According to DFT-r2SCAN, Rh2FeSe4 (C2/m) has a maximum integrated spin magnetization within an atomic sphere of 3.25 μ_B.
According to r2SCAN+U, VHfSi2O7 (C2) has a maximum integrated spin magnetization within an atomic sphere of 2.27 μ_B.